Simulation summary

According to PBEsol, silicon atoms randomly occupying titanium lattice sites in TiSi2 (Fddd, No. 70) (concentration 36% on the titanium sublattice, 11.9 per 100 sites overall) (remark: the lattice partly rebuilt itself on relaxing; a cell changed shape, which a film might not allow; not fully relaxed) has a density of states at the Fermi level of 0.41 states/(eV atom).

According to PBEsol, phosphorus atoms randomly occupying silicon lattice sites in NiSi2 (Fm-3m, No. 225) (concentration 9% on the silicon sublattice, 5.8 per 100 sites overall) has a density of states at the Fermi level of 0.32 states/(eV atom).

At the PBEsol on rescaled r²SCAN geometries level, a freestanding 0.83-nm-thick (111)-oriented thin film of Cu (Fm-3m, No. 225) (4 monolayers) shows a density of states at the Fermi level of 0.327 states/(eV atom).

At the r2SCAN level, a freestanding 1.11-nm-thick (111)-oriented thin film of Ir (Fm-3m, No. 225) (5 atomic layers thick, top surface covered by an ordered oxygen overlayer at 7.8 atoms nm⁻²) shows a Fermi-level DOS normalized per conductor atom of 1.11 states/(eV atom).

According to LDA on PBEsol geometries, a random distribution of silicon vacancies in WSi2 (I4/mmm, No. 139) (concentration 18% on the silicon sublattice, 12.2 per 100 sites overall) (remark: a cell changed shape, which a film might not allow) has a density of states at the Fermi level of 0.46 states/(eV atom).

At the r²SCAN on PBEsol geometries level, molybdenum atoms randomly occupying aluminum lattice sites in Mo3Al (Pm-3n, No. 223) (concentration 48% on the aluminum sublattice, 12.0 per 100 sites overall) shows a density of states at the Fermi level of 0.57 states/(eV atom).

According to PBEsol + non-self-consistent spin-orbit coupling on rescaled r²SCAN geometries, a freestanding 0.69-nm-thick (11-20)-oriented thin film of Os (P63/mmc, No. 194) (5 monolayers) has a density of states at the Fermi level of 1.17 states/(eV atom).

At the PBEsol on rescaled r²SCAN geometries level, a freestanding 1.35-nm-thick (110)-oriented thin film of W (Im-3m, No. 229) (6 monolayers) shows a density of states at the Fermi level of 0.598 states/(eV atom).

According to PBEsol on rescaled r²SCAN geometries, a free-standing 0.99 nm diameter [10-10] nanowire of TaN (P-6m2) (36 atoms per repeat, as Ta18N18) has a density of states at the Fermi level of 0.224 states/(eV atom).

At the r2SCAN level, a freestanding [110]-oriented nanowire, 0.96 nm in diameter, of Rh (Fm-3m, No. 225) (14 atoms in one repeat length) (remark: magnetic here, unlike the bulk, perhaps spuriously; functionals differ widely on its moments) shows a density of states at the Fermi level of 1.34 states/(eV atom).

According to LDA on PBEsol geometries, sulfur atoms randomly occupying aluminum lattice sites in RuAl (Pm-3m, No. 221) (concentration 6% on the aluminum sublattice, 2.8 per 100 sites overall) has a density of states at the Fermi level of 0.73 states/(eV atom).

According to r2SCAN, a freestanding [100]-oriented nanowire, 1.19 nm in diameter, of TiN (Fm-3m, No. 225) (wire stoichiometry Ti25N25, 50 atoms in the 1D unit cell) has a density of states at the Fermi level of 0.477 states/(eV atom).

According to RPBE on rescaled r²SCAN geometries, a freestanding 1.07-nm-thick (0001)-oriented thin film of Ru (P63/mmc, No. 194) (5 atomic layers thick, top surface covered by an ordered hydrogen overlayer at 7.9 atoms nm⁻²) has a Fermi-level DOS normalized per conductor atom of 1.20 states/(eV atom).

According to RPBE on rescaled r²SCAN geometries, a freestanding [110]-oriented nanowire, 1.71 nm in diameter, of Mo (Im-3m, No. 229) (65 atoms in one repeat length) has a density of states at the Fermi level of 0.745 states/(eV atom).

According to r²SCAN on PBEsol geometries, oxygen atoms randomly occupying carbon lattice sites in TiC (Fm-3m, No. 225) (concentration 24% on the carbon sublattice, 12.0 per 100 sites overall) has a density of states at the Fermi level of 0.31 states/(eV atom).

At the PBEsol level, randomly distributed N interstitials in CuAl2 (I4/mcm, No. 140) (2.9 for every 100 atomic sites of the perfect crystal) shows a density of states at the Fermi level of 0.32 states/(eV atom).

At the r2SCAN level, a freestanding 0.83-nm-thick (010)-oriented thin film of NiSi (Pnma, No. 62) (5 monolayers) shows a density of states at the Fermi level of 0.317 states/(eV atom).

According to PBEsol, amorphous W80O20 (a-W80O20) (amorphized by a melt-quench cycle) (remark: a learned potential made the glass) has a N(EF) of 0.60 states/(eV atom).

According to PBEsol, antisite disorder in Al6Re (Cmcm) (long-range order parameter 0.00, where 1 is ordered and 0 random) (remark: the perfect host distorts too; the lattice partly rebuilt itself on relaxing; a cell changed shape, which a film might not allow; not fully relaxed) has a density of states at the Fermi level of 0.39 states/(eV atom) and an energy per atom relative to the perfect crystal of 0.171 eV per atom.

At the PBEsol on rescaled r²SCAN geometries level, a freestanding [110]-oriented nanowire, 0.47 nm in diameter, of NiAl (Pm-3m, No. 221) (wire stoichiometry Al3Ni3, 6 atoms in the 1D unit cell) (remark: functionals differ widely on its moments; its moments gain little, and may vanish with more k-points) shows a density of states at the Fermi level of 0.733 states/(eV atom).

At the PBEsol level, chromium atoms randomly occupying silicon lattice sites in Cr3Si (Pm-3n, No. 223) (concentration 25% on the silicon sublattice, 6.2 per 100 sites overall) shows a density of states at the Fermi level of 0.80 states/(eV atom).

According to r2SCAN, a freestanding [2-1-10]-oriented nanowire, 0.83 nm in diameter, of MoP (P-6m2, No. 187) (wire stoichiometry Mo6P6, 12 atoms in the 1D unit cell) (remark: magnetic here, unlike the bulk, perhaps spuriously; functionals differ widely on its moments) has a density of states at the Fermi level of 0.491 states/(eV atom).

At the RPBE on rescaled r²SCAN geometries level, a freestanding [111]-oriented nanowire, 0.64 nm in diameter, of RhSi (P213, No. 198) (wire stoichiometry Rh10Si10, 20 atoms in the 1D unit cell) shows an electronic DOS per atom at the Fermi energy (smearing applied, Fermi energy in the bandgap) of 0.187 states/(eV atom).

According to RPBE on rescaled r²SCAN geometries, a free-standing 2.36 nm thick (001) film of NbAs (I41md) (16 atomic layers, unlike faces with the top one Nb-terminated) has a density of states at the Fermi level of 0.320 states/(eV atom).